Calculated properties

Q: What does DD-PBE0 on HSE06 geometries give for a complex of scandium incorporated on the aluminum sublattice and a nitrogen interstitial in aluminum nitride (charge +2, spin 1/2, about Cs symmetry, nucleus: Al with 4 N at 1.85 to 1.95 Å, 4.49 Å from the atom with the most spin, mean of 2 alike)?
A: The ²⁷Al quadrupolar coupling constant is -6.91 MHz and the net spin within the atom's Voronoi cell is 0.002 electrons.

Task: estimate the DD-PBE0 on HSE06 geometries result for a complex of nitrogen incorporated on the oxygen sublattice and nitrogen incorporated on the oxygen sublattice in theta-alumina (charge +1, spin 1/2, on the O site with 3 Al at a mean 1.79 Å and the O site with 3 Al at a mean 1.79 Å, about C2h symmetry, nucleus: Al with 4 O at 1.75 to 1.80 Å, 4.56 Å from the atom with the most spin, mean of 4 alike) (remark: this charge is never the stable one).
Answer: ²⁷Al quadrupolar coupling constant 6.07 MHz and net spin within the atom's Voronoi cell 0.001 electrons